With HSE06 hybrid DFT, we obtain for Cu3F7Zn [R3m, #160] a calculated band gap of 0.4 eV. With r2SCAN meta-GGA, we obtain for Sr2Ag4InSn3 [P-4m2] a calculated band gap of 0.0 eV. With HSE06 hybrid DFT, we obtain for O10SnTi4 [P-1, #2] a calculated band gap of 3.5 eV. With r2SCAN+rVV10, we obtain for LaSb2Sc [R-3m, #166] a calculated band gap of 0.0 eV. With HSE06 hybrid DFT, we obtain for PS3Ti3 [I4132, #214] a calculated band gap of 0.2 eV. With HSE06 hybrid DFT, we obtain for NiMn2(PO4)3 [C2] a calculated band gap of 2.2 eV. With r2SCAN meta-GGA, we obtain for Mg2Co5NiB2 [P4/mbm] a calculated band gap of 0.0 eV. Calculations on AlCrTe4 [P2/m, #10] with HSE06 hybrid DFT yield a calculated band gap of 0.0 eV. With r2SCAN meta-GGA, we obtain for CuFe2La6 [Immm, #71] a calculated band gap of 0.0 eV. With HSE06 hybrid DFT, we obtain for BrNbSe [R3m, #160] a calculated band gap of 1.1 eV. Calculations on BiClF2 [Cmcm] with HSE06 hybrid DFT yield a calculated band gap of 4.5 eV. Calculations on C16H6Cu2N16 [P21/c] with HSE06 hybrid DFT yield a calculated band gap of 3.0 eV. With r2SCAN meta-GGA, we obtain for Sc4Se3Zn [Cmmm, #65] a calculated band gap of 0.0 eV. With HSE06 hybrid DFT, we obtain for PuRb3S6Sc2 [C2/m, #12] a calculated band gap of 2.2 eV. Calculations on CsK2Te6 [C2/m] with r2SCAN+rVV10 yield a calculated band gap of 0.0 eV. Calculations on AgBiCl2S [Cmcm, #63] with HSE06 hybrid DFT yield a calculated band gap of 2.0 eV.